First-principles data

gaseous Cu(nacnac)(SMe2)⁺, doublet, cation of: (dimethyl sulfide)(N,N'-dimethyl-2,4-pentanediiminato)copper by ωB97X-D3(BJ) => stockholder (Hirshfeld) charge on Cu 0.33 e, Hirshfeld charge on the N,N'-dimethyl-2,4-pentanediiminato ligand 0.43 e, summed Hirshfeld atomic charges of the dimethyl sulfide ligand 0.24 e, Hirshfeld spin density on Cu 0.05, Hirshfeld spin population on the N,N'-dimethyl-2,4-pentanediiminato ligand 0.94, Hirshfeld spin population on the dimethyl sulfide ligand 0.00